bismuth chromite (space group R3c, #161); r2SCAN+U; crystallographic density Dx: 8.58 g cm⁻³; decomposition energy (negative if stable): 18 meV/atom [experimental value: BiCrO3 (perovskite, C2/c): density = 8.715 g/cm³ (from unit-cell volume)]
Sn2PdRuTa2 (space group I-42d, #122); DFT-PBE; crystallographic density Dx: 11.10 g cm⁻³; decomposition energy (negative if stable): 73 meV/atom; crystal binding energy relative to isolated atoms: 5.75 eV per atom
Ru3ReNb4 (space group Im-3m, #229); DFT-PBE; crystallographic density Dx: 11.12 g cm⁻³; decomposition energy (negative if stable): 10 meV/atom; crystal binding energy relative to isolated atoms: 7.21 eV per atom; D(EF): 1.15 per eV per atom
PtCOI2 (space group P-1, #2); r2SCAN+D4; crystallographic density Dx: 5.28 g cm⁻³; decomposition energy (negative if stable): 107 meV/atom
ZrBi2Cs2Se6 (space group P-31m, #162); r2SCAN+rVV10; crystallographic density Dx: 5.56 g cm⁻³; crystal binding energy relative to isolated atoms: 3.73 eV per atom
Ni3Cm4O9 (space group C2/m, #12); DFT (r2SCAN); crystallographic density Dx: 10.57 g cm⁻³; decomposition energy (negative if stable): 159 meV/atom; crystal binding energy relative to isolated atoms: 5.88 eV per atom
RuPSe (space group P21/c); r2SCAN+rVV10; crystallographic density Dx: 7.17 g cm⁻³; decomposition energy (negative if stable): 154 meV/atom; crystal binding energy relative to isolated atoms: 4.87 eV per atom [experimental value: density = 7.14 g/cm³ (arsenopyrite type, 298 K, X-ray density)]
Gd2PbGe2 (space group P4/mbm); DFT (r2SCAN); crystallographic density Dx: 9.06 g cm⁻³; decomposition energy (negative if stable): -1 meV/atom; crystal binding energy relative to isolated atoms: 4.46 eV per atom; D(EF): 0.33 per eV per atom
In5Au2Ag3Se10 (space group P1, #1); r2SCAN+rVV10; crystallographic density Dx: 6.32 g cm⁻³; decomposition energy (negative if stable): 39 meV/atom; crystal binding energy relative to isolated atoms: 3.31 eV per atom
B4H4S6 (space group P1); r2SCAN+D4; crystallographic density Dx: 1.60 g cm⁻³; decomposition energy (negative if stable): 73 meV/atom
Yb2MgB2O6 (space group R-3m, #166); r2SCAN+rVV10; crystallographic density Dx: 6.99 g cm⁻³; decomposition energy (negative if stable): 88 meV/atom; crystal binding energy relative to isolated atoms: 6.26 eV per atom
KCuF5 (space group P21); DFT (r2SCAN); crystallographic density Dx: 3.45 g cm⁻³; decomposition energy (negative if stable): 18 meV/atom; crystal binding energy relative to isolated atoms: 3.19 eV per atom